Computed values

At the GFN1-xTB (tight binding) level, trigonal ordered Ge0.625Si0.375 [P3m1, trigonal] (at 2 GPa) shows a volume of 23 Å³/atom.
According to AM05, tetragonal CoPt2Si6 [I4/mmm, tetragonal] has a volume of 15 Å³/atom.